Simulation summary

Crystal; Symmetry; Functional; Average volume per atom [Å³/atom]
Pd6BiTe2; I4mm; r²SCAN+rVV10+SOC; 19.3